compound  symmetry  case  functional  remark  result
PdAl$_{2}$  Pnma, orthorhombic  $\mathrm{Ge_{Al}}$ (10-fold site), substituted fraction x = 1/16  HISS  -  mean density of states in a window of roughly ±0.4 eV centred on E$_{F}$ 0.181 states/eV per atom
IrPt$_{3}$  Pm$\bar{3}$m, cubic  $\mathrm{Ir_{Pt}}^{0}$, 32-atom simulation cell  DFT-HSE06  -  mean density of states in a window of roughly ±0.4 eV centred on E$_{F}$ 1.013 states/eV per atom
CaY3In8  R3m  -  DFT-PBEsol  -  mean density of states in a window of roughly ±0.4 eV centred on E$_{F}$ 0.556 states/eV per atom
Ni$_{2}$CuAl$_{4}$  C2/m, monoclinic  $\mathrm{Fe_{Ni}}$ (site 2 of 2), 25% Fe-doped  DFT-r2SCAN  doubtful  mean density of states in a window of roughly ±0.4 eV centred on E$_{F}$ 0.309 states/eV per atom
La$_{3}$Pt$_{2}$NiZn$_{3}$  P$\bar{6}$2m, hexagonal  $\mathrm{V_{Pt}}^{0}$, 27-atom simulation cell  DFT-PBEsol  -  mean density of states in a window of roughly ±0.4 eV centred on E$_{F}$ 0.699 states/eV per atom
Cu$_{9}$ZnGa$_{2}$  P4/mmm, tetragonal  $\mathrm{V_{Cu}}^{0}$ (site 2 of 4), 48-atom simulation cell  r2SCAN+D3(BJ)-ATM+SOC  -  mean density of states in a window of roughly ±0.4 eV centred on E$_{F}$ 0.285 states/eV per atom
Ir2RhGa4  I4/mmm  Ag substituting for Rh, 1 in 4  DFT-HSE06  -  mean density of states in a window of roughly ±0.4 eV centred on E$_{F}$ 0.327 states/eV per atom
EuSeO$_{3}$Cl  Pnma, orthorhombic  -  DFT-r2SCAN  -  mean density of states in a window of roughly ±0.4 eV centred on E$_{F}$ 0.361 states/eV per atom; near-E$_{F}$ spin polarization 78.57 %; maximum spin magnetic moment on a single atom 6.033 μB
NbMo$_{2}$Al$_{8}$  C2/m, monoclinic  -  DFT-HSE06  -  mean density of states in a window of roughly ±0.4 eV centred on E$_{F}$ 0.290 states/eV per atom
Zr$_{2}$RuZn  P4/mmm, tetragonal  $\mathrm{Pt_{Ru}}$, substituted fraction x = 1/8  DFT-r2SCAN  -  mean density of states in a window of roughly ±0.4 eV centred on E$_{F}$ 0.560 states/eV per atom
WRh$_{2}$  P2$_{1}$/m, monoclinic  -  r2SCAN+SOC  -  mean density of states in a window of roughly ±0.4 eV centred on E$_{F}$ 0.683 states/eV per atom
HfZr3WC5  R3m  Ta substituting for Hf, 1 in 4  optPBE-vdW  doubtful: the cells may differ in a second way, such as a distortion that only some of them made, so their differences needn't come from the stated change  mean density of states in a window of roughly ±0.4 eV centred on E$_{F}$ 0.215 states/eV per atom
Sc$_{2}$IrCrO$_{8}$  Cmmm, orthorhombic  $\mathrm{Ir_{Sc}}^{0}$, 24-atom simulation cell  PBEsol+U  -  mean density of states in a window of roughly ±0.4 eV centred on E$_{F}$ 0.495 states/eV per atom; near-E$_{F}$ spin polarization 12.79 %; net spin magnetic moment per cell 4.531 μB; maximum spin magnetic moment on a single atom 2.329 μB
Nb$_{2}$W$_{2}$Se$_{7}$Te  P1, triclinic  $\mathrm{As_{Se}}$ (site 3 of 7), substituted fraction x = 1/14  r2SCAN+D3(BJ)  -  mean density of states in a window of roughly ±0.4 eV centred on E$_{F}$ 0.461 states/eV per atom
TaNbMo$_{2}$C$_{3}$  R3m, rhombohedral  $\mathrm{V_{Mo}}^{0}$ (3-fold site), 28-atom simulation cell  DFT-r2SCAN  -  mean density of states in a window of roughly ±0.4 eV centred on E$_{F}$ 0.376 states/eV per atom
Y$_{3}$ZrO  Pm$\bar{3}$m, cubic  -  DFT-PBEsol  -  mean density of states in a window of roughly ±0.4 eV centred on E$_{F}$ 1.097 states/eV per atom
ordered Sn$_{0.6}$Ge$_{0.4}$Se$_{2}$  P$\bar{3}$m1, trigonal  $\mathrm{Ge_{Se}}^{0}$ (site 5 of 5), 45-atom simulation cell  HISS  -  mean density of states in a window of roughly ±0.4 eV centred on E$_{F}$ 0.171 states/eV per atom
Sc$_{2}$Ni$_{9}$Ga  P4/mmm, tetragonal  $\mathrm{Cu_{Ni}}$ (site 3 of 4), substituted fraction x = 1/36  DFT-r2SCAN  doubtful: two programs disagree under PBEsol  mean density of states in a window of roughly ±0.4 eV centred on E$_{F}$ 0.616 states/eV per atom; net spin magnetic moment per cell 7.335 μB; maximum spin magnetic moment on a single atom 0.444 μB
Ni$_{5}$GeSi  P4/mmm, tetragonal  $\mathrm{Si_{Ge}}^{0}$, 28-atom simulation cell  mBEEF  -  mean density of states in a window of roughly ±0.4 eV centred on E$_{F}$ 0.449 states/eV per atom
PdZn$_{3}$  I4/mmm, tetragonal  $\mathrm{V_{Zn}}^{0}$ (site 1 of 2), 36-atom simulation cell  DFT-PBEsol  -  mean density of states in a window of roughly ±0.4 eV centred on E$_{F}$ 0.265 states/eV per atom
MgAu$_{6}$Zn$_{5}$  C2/m, monoclinic  $\mathrm{C_{i}}^{0}$, 24-atom simulation cell  optB88-vdW  -  mean density of states in a window of roughly ±0.4 eV centred on E$_{F}$ 0.272 states/eV per atom
MgHf$_{4}$In$_{5}$  P4/mmm, tetragonal  $\mathrm{O_{i}}^{0}$, 40-atom simulation cell  DFT-PBEsol  -  mean density of states in a window of roughly ±0.4 eV centred on E$_{F}$ 0.552 states/eV per atom
CsTlTaCl$_{6}$  P3m1, trigonal  -  MS1  -  mean density of states in a window of roughly ±0.4 eV centred on E$_{F}$ 0.817 states/eV per atom
MnCoPt4Ni8  P-1  -  DFT-PBEsol  -  mean density of states in a window of roughly ±0.4 eV centred on E$_{F}$ 1.376 states/eV per atom; near-E$_{F}$ spin polarization -43.43 %; maximum spin magnetic moment on a single atom 3.351 μB; enthalpy of mixing ΔH$_{mix}$ from the C2/m end members CoPt$_{2}$Ni$_{4}$ and MnPt$_{2}$Ni$_{4}$ -8.011 meV per atom